First-principles data

KNbO3 perovskite ((001) film at +3% biaxial strain, space group Amm2, pseudocubic axes a ≤ b, single domain at 0 K and fixed strain) was studied in DFT (PBEsol) (remark: the same calculation in r2SCAN+rVV10 missed its lab check; the cell is polar, so this may be a frozen ferroelectric's response), where its large-signal out-of-plane permittivity over ±1 MV/cm equals 58.1, its through-thickness polarization induced by a 1 MV/cm field equals 5.06 μC cm⁻² and its capacitive energy density at 1 MV/cm (E ⊥ film plane) equals 2.49 J/cm³.
Within r²SCAN+rVV10 with PBEsol's Born charges and ε∞, rutile TiO2 with 1 Mg for Ti and 1 O vacancy in 8 formula units (lowest arrangement found, (101) film clamped to the lattice of MoO2, space group P1, the ideal rutile cell's axes, single domain at 0 K and fixed strain) (remark: this method missed its lab check; for one orientation of the dopants; the cell is polar, so this may be a frozen ferroelectric's response; undoped rutile TiO2 comes out much too soft) is found to have a large-signal out-of-plane permittivity over ±1 MV/cm of 82.4, an induced polarization along the film normal at E = 1 MV/cm (stiffer bias polarity) of 5.89 μC cm⁻² and a stored energy density U (E = 1 MV/cm, out of plane, stiffer polarity) of 2.80 J/cm³.
SrTiO3 perovskite ((110) film at -1% biaxial strain, space group C2/m, pseudocubic axes a ≤ b, single domain at 0 K and fixed strain) was studied in DFT-LDA (remark: the same calculation in r2SCAN+rVV10 missed its lab check; functionals disagree on whether it's polar; omits the quantum motion that keeps real SrTiO3 non-polar), where its large-signal out-of-plane permittivity over ±1 MV/cm equals 201, its through-thickness polarization induced by a 1 MV/cm field equals 17.68 μC cm⁻² and its capacitive energy density at 1 MV/cm (E ⊥ film plane) equals 6.66 J/cm³.
CaTiO3 (perovskite, 8 f.u.) with Y-for-Ca substitution (×2) and Ca vacancy (×1) (lowest arrangement found, stress-free, space group Pm, pseudocubic axes a ≤ b ≤ c, single domain at 0 K and fixed strain) was studied in r²SCAN+rVV10 with PBEsol's Born charges and ε∞ (remark: this method missed its lab check; the perovskite cell's tilts and polarity may come from its cation order; the cell is polar, so this may be a frozen ferroelectric's response; r2SCAN+rVV10 overestimates undoped CaTiO3's permittivity), where its dielectric constant along b between fields of ±1 MV/cm equals 115, its field-induced polarization along b at 1 MV/cm equals 10.12 μC cm⁻² and its stored energy density at 1 MV/cm along the b axis equals 4.42 J/cm³.
Ca-doped anatase TiO2 with 1 Ca substituting for Ti and 1 oxygen vacancy per 16 formula units (lowest arrangement found, stress-free, space group Pm, the ideal anatase cell's axes a ≤ b, single domain at 0 K and fixed strain) was studied in r²SCAN+rVV10 with PBEsol's Born charges and ε∞ (remark: this method missed its lab check; functionals give different space groups; the cell is polar, so this may be a frozen ferroelectric's response), where its dielectric constant along a between fields of ±1 MV/cm equals 52.7, its field-induced polarization along a at 1 MV/cm equals 4.58 μC cm⁻² and its energy-storage density W at E = 1 MV/cm (E ∥ a) equals 2.26 J/cm³.
Within DFT-LDA, Al-doped rutile TiO2 with 1 Al replacing Ti and 1 interstitial H per 8 formula units (lowest arrangement found, (110) film at +2% biaxial strain, space group P1, the ideal rutile cell's axes a ≤ b, single domain at 0 K and fixed strain) (remark: the same calculation in r2SCAN+rVV10 missed its lab check; the cell is polar, so this may be a frozen ferroelectric's response; undoped rutile TiO2 comes out much too soft) is found to have a large-signal out-of-plane permittivity over ±1 MV/cm of 78.7, an induced polarization along the film normal at E = 1 MV/cm (stiffer bias polarity) of 6.40 μC cm⁻² and a stored energy density U (E = 1 MV/cm, out of plane, stiffer polarity) of 3.06 J/cm³.
Within DFT-LDA, SrHfO3 perovskite ((111) film at +2% biaxial strain, space group P21/c, pseudocubic axes a ≤ b ≤ c, single domain at 0 K and fixed strain) (remark: not checked against measurements) is found to have a large-signal out-of-plane permittivity over ±1 MV/cm of 27.7, a through-thickness polarization induced by a 1 MV/cm field of 2.36 μC cm⁻² and a capacitive energy density at 1 MV/cm (E ⊥ film plane) of 1.18 J/cm³.
rutile TiO2 with 1 Dy for Ti and 1 F for O in 8 formula units (lowest arrangement found, stress-free, space group Cm, the ideal rutile cell's axes a ≤ b, single domain at 0 K and fixed strain) was studied in DFT-LDA (remark: the same calculation in r2SCAN+rVV10 missed its lab check; the cell is polar, so this may be a frozen ferroelectric's response; its symmetry isn't settled; undoped rutile TiO2 comes out much too soft), where its dielectric constant along b between fields of ±1 MV/cm equals 77.5, its P_ind along b (E = 1 MV/cm, stiffer sense) equals 6.68 μC cm⁻², its stored energy density at 1 MV/cm along the b axis for the stiffer field polarity equals 3.01 J/cm³, its b-axis polarization induced by a 1 MV/cm field of the softer polarity equals 6.87 μC cm⁻² and its energy storage density at 1 MV/cm along b, in the softer direction equals 3.18 J/cm³.
Within r²SCAN+rVV10 with PBEsol's Born charges and ε∞, Ruddlesden-Popper-type Sr4Ti3O10 (stress-free, space group Cmce, the ideal Ruddlesden-Popper cell's axes a ≤ b, single domain at 0 K and fixed strain) (remark: this method missed its lab check; the soft mode is very sensitive to the pseudopotentials; its symmetry isn't settled) is found to have a dielectric constant along b between fields of ±1 MV/cm of 147, a field-induced polarization along b at 1 MV/cm of 12.90 μC cm⁻² and a stored energy density at 1 MV/cm along the b axis of 5.17 J/cm³.
a periodic anatase TiO2/ZrO2 (001) heterostructure (3 and 1 cation planes in turn, stress-free, space group C2, the ideal anatase cell's axes a ≤ b, single domain at 0 K and fixed strain) was studied in r²SCAN+rVV10 with PBEsol's Born charges and ε∞ (remark: this method missed its lab check; the cell is polar, so this may be a frozen ferroelectric's response; its symmetry isn't settled), where its finite-field dielectric constant along the stacking direction between ±1 MV/cm equals 23.9, its change in cross-plane polarization from 0 to 1 MV/cm equals 2.03 μC cm⁻² and its energy-storage density W at E = 1 MV/cm (E ⊥ layers) equals 1.01 J/cm³.
Within DFT-LDA, rutile TiO2–GeO2 with (110) superlattice ordering (2 and 1 cation planes in turn, stress-free, space group Cmmm, the ideal rutile cell's axes a ≤ b, single domain at 0 K and fixed strain) (remark: the same calculation in r2SCAN+rVV10 missed its lab check; undoped rutile TiO2 comes out much too soft) is found to have a finite-field dielectric constant along the stacking direction between ±1 MV/cm of 37.0, a change in cross-plane polarization from 0 to 1 MV/cm of 3.19 μC cm⁻² and an energy-storage density W at E = 1 MV/cm (E ⊥ layers) of 1.59 J/cm³.
a (001) superlattice of rutile TiO2 and HfO2 (3 and 3 cation planes in turn, stress-free, space group Pm, the ideal rutile cell's axes a ≤ b, single domain at 0 K and fixed strain) was studied in DFT (PBEsol) (remark: the same calculation in r2SCAN+rVV10 missed its lab check; functionals give different space groups; the cell is polar, so this may be a frozen ferroelectric's response; undoped rutile TiO2 comes out much too soft), where its finite-field dielectric constant along the stacking direction between ±1 MV/cm equals 68.8, its change in cross-plane polarization from 0 to 1 MV/cm equals 6.00 μC cm⁻² and its energy-storage density W at E = 1 MV/cm (E ⊥ layers) equals 2.97 J/cm³.
Within r²SCAN+rVV10 with PBEsol's Born charges and ε∞, rock-salt MgO with 2 Be for Mg in 16 formula units (one quasi-random cell, (111) film at 0% biaxial strain, space group Cm, pseudocubic axes a ≤ b ≤ c, single domain at 0 K and fixed strain) (remark: not checked against measurements; r2SCAN+rVV10 misses the rise in permittivity seen in real (Be,Mg)O films) is found to have a large-signal out-of-plane permittivity over ±1 MV/cm of 9.50, a through-thickness polarization induced by a 1 MV/cm field of 0.75 μC cm⁻² and a capacitive energy density at 1 MV/cm (E ⊥ film plane) of 0.38 J/cm³.
Within DFT (PBEsol), TiO2 (rutile) ((001) film strained 25% of the way to the lattice of SnO2, space group I212121, the ideal rutile cell's axes a ≤ b, single domain at 0 K and fixed strain) (remark: the same calculation in r2SCAN+rVV10 missed its lab check; its symmetry isn't settled; undoped rutile TiO2 comes out much too soft) is found to have a large-signal out-of-plane permittivity over ±1 MV/cm of 473, a through-thickness polarization induced by a 1 MV/cm field of 41.78 μC cm⁻² and a capacitive energy density at 1 MV/cm (E ⊥ film plane) of 14.07 J/cm³.
Within DFT-LDA, TiO2 (rutile) ((111) film clamped to the lattice of RhO2, space group C2/m, the ideal rutile cell's axes a ≤ b, single domain at 0 K and fixed strain) (remark: the same calculation in r2SCAN+rVV10 missed its lab check; its symmetry isn't settled; undoped rutile TiO2 comes out much too soft) is found to have a large-signal out-of-plane permittivity over ±1 MV/cm of 312, a through-thickness polarization induced by a 1 MV/cm field of 27.50 μC cm⁻² and a capacitive energy density at 1 MV/cm (E ⊥ film plane) of 12.86 J/cm³.
anatase-structured SnO2 (stress-free, space group I41/amd, the ideal anatase cell's axes a ≤ b, single domain at 0 K and fixed strain) was studied in DFT (PBEsol) (remark: the same calculation in r2SCAN+rVV10 missed its lab check), where its dielectric constant along b between fields of ±1 MV/cm equals 10.4, its field-induced polarization along b at 1 MV/cm equals 0.83 μC cm⁻² and its stored energy density at 1 MV/cm along the b axis equals 0.42 J/cm³.
an anatase TiO2 supercell of 12 formula units with 4 Ti replaced by Al and 2 O vacancies (lowest arrangement found, stress-free, space group C2/c, the ideal anatase cell's axes a ≤ b, single domain at 0 K and fixed strain) was studied in DFT-LDA (remark: the same calculation in r2SCAN+rVV10 missed its lab check), where its dielectric constant along b between fields of ±1 MV/cm equals 16.6, its field-induced polarization along b at 1 MV/cm equals 1.39 μC cm⁻² and its stored energy density at 1 MV/cm along the b axis equals 0.69 J/cm³.
rutile TiO2 with 4 Ga for Ti and 4 Ta for Ti in 8 formula units (lowest arrangement found, stress-free, space group P-421m, the ideal rutile cell's axes a ≤ b, single domain at 0 K and fixed strain) was studied in r²SCAN+rVV10 with PBEsol's Born charges and ε∞ (remark: this method missed its lab check; undoped rutile TiO2 comes out much too soft), where its dielectric constant along b between fields of ±1 MV/cm equals 34.2, its field-induced polarization along b at 1 MV/cm equals 2.94 μC cm⁻² and its stored energy density at 1 MV/cm along the b axis equals 1.47 J/cm³.
Within DFT (PBEsol), a (001) superlattice of rutile TiO2 and GeO2 (1 and 1 cation planes in turn, stress-free, space group Cmmm, the ideal rutile cell's axes a ≤ b, single domain at 0 K and fixed strain) (remark: the same calculation in r2SCAN+rVV10 missed its lab check; undoped rutile TiO2 comes out much too soft) is found to have a finite-field dielectric constant along the stacking direction between ±1 MV/cm of 137, a change in cross-plane polarization from 0 to 1 MV/cm of 12.00 μC cm⁻² and an energy-storage density W at E = 1 MV/cm (E ⊥ layers) of 5.24 J/cm³.
Within r²SCAN+rVV10 with PBEsol's Born charges and ε∞, rutile TiO2 ((111) film at +3% biaxial strain, space group Cc, the ideal rutile cell's axes a ≤ b, single domain at 0 K and fixed strain) (remark: this method missed its lab check; functionals disagree on how polar it is; the cell is polar, so this may be a frozen ferroelectric's response; undoped rutile TiO2 comes out much too soft) is found to have a large-signal out-of-plane permittivity over ±1 MV/cm of 187, an induced polarization along the film normal at E = 1 MV/cm (stiffer bias polarity) of 14.89 μC cm⁻² and a stored energy density U (E = 1 MV/cm, out of plane, stiffer polarity) of 7.00 J/cm³.
Within DFT (PBEsol), Ti-site-substituted SrTiO3 in the perovskite structure (1 Hf per 4 f.u.) ((001) film at -2% biaxial strain, space group P4, pseudocubic axes a ≤ b, single domain at 0 K and fixed strain) (remark: the same calculation in r2SCAN+rVV10 missed its lab check; for one orientation of the dopants; the cell is polar, so this may be a frozen ferroelectric's response; omits the quantum motion that keeps real SrTiO3 non-polar) is found to have a large-signal out-of-plane permittivity over ±1 MV/cm of 41.3, an induced polarization along the film normal at E = 1 MV/cm (stiffer bias polarity) of 3.43 μC cm⁻² and a stored energy density U (E = 1 MV/cm, out of plane, stiffer polarity) of 1.68 J/cm³.
Within DFT (PBEsol), a periodic anatase TiO2/SiO2 (001) heterostructure (1 and 1 cation planes in turn, stress-free, space group I-4m2, the ideal anatase cell's axes a ≤ b, single domain at 0 K and fixed strain) (remark: the same calculation in r2SCAN+rVV10 missed its lab check) is found to have a finite-field dielectric constant along the stacking direction between ±1 MV/cm of 11.9, a change in cross-plane polarization from 0 to 1 MV/cm of 0.97 μC cm⁻² and an energy-storage density W at E = 1 MV/cm (E ⊥ layers) of 0.48 J/cm³.
a rutile cell of 8 TiO2 formula units in which silicon replaces 1 of the titanium atoms ((101) film clamped to the lattice of MoO2, space group P1, the ideal rutile cell's axes, single domain at 0 K and fixed strain) was studied in r²SCAN+rVV10 with PBEsol's Born charges and ε∞ (remark: this method missed its lab check; the cell is polar, so this may be a frozen ferroelectric's response; undoped rutile TiO2 comes out much too soft), where its large-signal out-of-plane permittivity over ±1 MV/cm equals 57.5, its induced polarization along the film normal at E = 1 MV/cm (stiffer bias polarity) equals 4.94 μC cm⁻² and its stored energy density U (E = 1 MV/cm, out of plane, stiffer polarity) equals 2.47 J/cm³.
Within DFT-LDA, perovskite SrTiO3 with 1 Y for Ti and 1 Nb for Ti in 8 formula units (lowest arrangement found, stress-free, space group P1, pseudocubic axes a ≤ b ≤ c, single domain at 0 K and fixed strain) (remark: the same calculation in r2SCAN+rVV10 missed its lab check; the field probably drives it into or near another form; the cell is polar, so this may be a frozen ferroelectric's response; omits the quantum motion that keeps real SrTiO3 non-polar) is found to have a dielectric constant along b between fields of ±1 MV/cm of 130, a P_ind along b (E = 1 MV/cm, stiffer sense) of 5.02 μC cm⁻², a stored energy density at 1 MV/cm along the b axis for the stiffer field polarity of 2.35 J/cm³, a b-axis polarization induced by a 1 MV/cm field of the softer polarity of 17.81 μC cm⁻² and an energy storage density at 1 MV/cm along b, in the softer direction of 10.90 J/cm³.
rutile TiO2 with 1 Be for Ti and 1 W for Ti in 8 formula units (lowest arrangement found, stress-free, space group P1, the ideal rutile cell's axes a ≤ b, single domain at 0 K and fixed strain) was studied in DFT (PBEsol) (remark: the same calculation in r2SCAN+rVV10 missed its lab check; the rutile cell is partly reconstructed; the cell is polar, so this may be a frozen ferroelectric's response; undoped rutile TiO2 comes out much too soft), where its dielectric constant along b between fields of ±1 MV/cm equals 73.5, its P_ind along b (E = 1 MV/cm, stiffer sense) equals 6.38 μC cm⁻², its stored energy density at 1 MV/cm along the b axis for the stiffer field polarity equals 3.19 J/cm³, its b-axis polarization induced by a 1 MV/cm field of the softer polarity equals 6.46 μC cm⁻² and its energy storage density at 1 MV/cm along b, in the softer direction equals 3.24 J/cm³.
Within DFT-LDA, rutile TiO2 codoped with 1 Lu_Ti and 1 F_O per 8 f.u. (lowest arrangement found, stress-free, space group Imm2, the ideal rutile cell's axes a ≤ b, single domain at 0 K and fixed strain) (remark: the same calculation in r2SCAN+rVV10 missed its lab check; undoped rutile TiO2 comes out much too soft) is found to have a dielectric constant along b between fields of ±1 MV/cm of 90.0, a P_ind along b (E = 1 MV/cm, stiffer sense) of 7.65 μC cm⁻², a stored energy density at 1 MV/cm along the b axis for the stiffer field polarity of 3.80 J/cm³, a b-axis polarization induced by a 1 MV/cm field of the softer polarity of 8.11 μC cm⁻² and an energy storage density at 1 MV/cm along b, in the softer direction of 4.14 J/cm³.
perovskite SrHfO3 with 2 Ga substituting for Hf and 1 O vacancy per 8 formula units (lowest arrangement found, stress-free, space group Amm2, pseudocubic axes a ≤ b ≤ c, single domain at 0 K and fixed strain) was studied in DFT-LDA (remark: not checked against measurements; its symmetry isn't settled), where its dielectric constant along b between fields of ±1 MV/cm equals 29.0, its P_ind along b (E = 1 MV/cm, stiffer sense) equals 2.48 μC cm⁻², its stored energy density at 1 MV/cm along the b axis for the stiffer field polarity equals 1.23 J/cm³, its b-axis polarization induced by a 1 MV/cm field of the softer polarity equals 2.49 μC cm⁻² and its energy storage density at 1 MV/cm along b, in the softer direction equals 1.23 J/cm³.
Within DFT-LDA, perovskite-type SrTiO3 in which gallium replaces 1 of the titanium atoms and fluorine replaces 1 of the oxygen atoms in 8 formula units (lowest arrangement found, stress-free, space group Pm, pseudocubic axes a ≤ b ≤ c, single domain at 0 K and fixed strain) (remark: the same calculation in r2SCAN+rVV10 missed its lab check; the cell is polar, so this may be a frozen ferroelectric's response; omits the quantum motion that keeps real SrTiO3 non-polar) is found to have a c-axis large-signal dielectric constant κ for a ±1 MV/cm field swing of 117, a polarization change ΔP along c under an applied field of 1 MV/cm of 10.26 μC cm⁻² and a stored energy density U under an electric field of 1 MV/cm along c of 4.50 J/cm³.
Within r²SCAN+rVV10 with PBEsol's Born charges and ε∞, Sr-site-substituted SrTiO3 in the perovskite structure (4 Ba per 8 f.u.) (one quasi-random cell, (001) film at 0% biaxial strain, space group Cc, pseudocubic axes a ≤ b, single domain at 0 K and fixed strain) (remark: this method missed its lab check; for one orientation of the dopants; seems to include a switch that may be irreversible; the cell is polar, so this may be a frozen ferroelectric's response; omits the quantum motion that keeps real SrTiO3 non-polar) is found to have a large-signal out-of-plane permittivity over ±1 MV/cm of 273, an induced polarization along the film normal at E = 1 MV/cm (stiffer bias polarity) of 6.38 μC cm⁻² and a stored energy density U (E = 1 MV/cm, out of plane, stiffer polarity) of 2.83 J/cm³.
rutile TiO2–ZrO2 with (110) superlattice ordering (1 and 1 cation planes in turn, stress-free, space group Pc, the ideal rutile cell's axes a ≤ b, single domain at 0 K and fixed strain) was studied in DFT (PBEsol) (remark: the same calculation in r2SCAN+rVV10 missed its lab check; the cell is polar, so this may be a frozen ferroelectric's response; undoped rutile TiO2 comes out much too soft), where its finite-field dielectric constant along the stacking direction between ±1 MV/cm equals 53.7, its change in cross-plane polarization from 0 to 1 MV/cm equals 4.66 μC cm⁻² and its energy-storage density W at E = 1 MV/cm (E ⊥ layers) equals 2.32 J/cm³.
rutile-phase TiO2 containing 2 Er in place of Ti and 1 vacant O site per 16 formula units (lowest arrangement found, stress-free, space group P1, the ideal rutile cell's axes a ≤ b, single domain at 0 K and fixed strain) was studied in DFT-LDA (remark: the same calculation in r2SCAN+rVV10 missed its lab check; the rutile cell can't hold a distortion that may lower it; seems to include a switch that may be irreversible; the cell is polar, so this may be a frozen ferroelectric's response; undoped rutile TiO2 comes out much too soft), where its c-axis large-signal dielectric constant κ for a ±1 MV/cm field swing equals 189, its polarization change ΔP from 0 to 1 MV/cm along the stiffer of the ±c directions equals 11.13 μC cm⁻², its stored energy per unit volume at 1 MV/cm applied along c in the stiffer sense equals 5.04 J/cm³, its electric polarisation induced by a 1 MV/cm field in the more polarisable sense of the c axis equals 22.09 μC cm⁻² and its c-axis energy storage density (ESD) at 1 MV/cm for the softer polarity equals 9.20 J/cm³.
anatase TiO2 with 2 Ge for Ti in 8 formula units (one quasi-random cell, stress-free, space group C2/m, the ideal anatase cell's axes a ≤ b, single domain at 0 K and fixed strain) was studied in r²SCAN+rVV10 with PBEsol's Born charges and ε∞ (remark: this method missed its lab check), where its dielectric constant along b between fields of ±1 MV/cm equals 35.2, its field-induced polarization along b at 1 MV/cm equals 3.03 μC cm⁻² and its stored energy density at 1 MV/cm along the b axis equals 1.51 J/cm³.